DFT (PBEsol) gives ZnNi3S4 in P-43m (remark: without LO-TO splitting) a highest zone-center phonon of 337 cm-1.

DFT (r2SCAN) gives Hg3MgSTe3 in R3m a bulk modulus of 42 GPa.

DFT (PBEsol) predicts that Ba2CdSe2F2 in P-4m2 (remark: without LO-TO splitting) has a highest zone-center phonon of 278 cm-1.

DFT (PBEsol) gives Cu2ScInO4 in R-3m (remark: doubtful) a hole mass (harmonic mean over directions) of 8.421 m_e.

GAM predicts that ZrCuSiP in P4/nmm has a formation energy of -0.62 eV/atom.

DFT (PBEsol) predicts that InCuAl2O4 in P-6m2 (uniaxial [11-20] strain of -2.25%) has a lowest optical phonon at the zone centre (negative if imaginary) of 57.52 cm⁻¹.

PET-OMat-S (machine-learned potential) predicts that NdCuCoP2 in I-4m2 (remark: without LO-TO splitting) has a highest zone-center phonon of 323 cm-1.

EAM (force field) predicts that Fe3CoPt4 in C2/m has a shear modulus (Hill average) of 59.22 GPa, a Young's modulus (Hill average) of 163.0 GPa, a Poisson's ratio (Hill average) of 0.376, a longitudinal speed of sound in a polycrystal of 4.278 km/s, a transverse speed of sound in a polycrystal of 1.908 km/s and an elastic Debye temperature of 273.6 K.

PET-OMat-S (machine-learned potential) gives FeCoPb in P63/mmc an elastic constant C11 of 87.35 GPa, an elastic constant C12 of 176.7 GPa, an elastic constant C13 of 40.30 GPa, an elastic constant C33 of 200.3 GPa and an elastic constant C44 of 13.42 GPa.

DFT (PBEsol) gives Ag2InGaO4 in P-3m1 an electron effective mass of 0.30 m_e.

MS-B86bl predicts that Ti3MoAl2 in P-3m1 (+1.5% uniaxial deformation along [0001], cell otherwise fixed) has a calculated band gap of 0.00 eV.

DFT (LDA) predicts that In2ScAl5N8 in Cm has an electron effective mass of 0.29 m_e.

BLYP gives Zr2S3 in C2/m (uniaxial [100] strain of -1.5%) a density of states within about 0.2 eV of the Fermi level of 0.485 states/eV per atom.

SCAN+rVV10 predicts that CsRbK2Cl4 in P2/m has a volume of 34.0 Å³/atom.

r2SCAN-L gives Mg3AuAg2 in P4/mmm a formation energy of -0.31 eV/atom.

GW (G0W0 from PBEsol) predicts that Cu2InAlO4 in P2/m has a calculated band gap of 2.23 eV.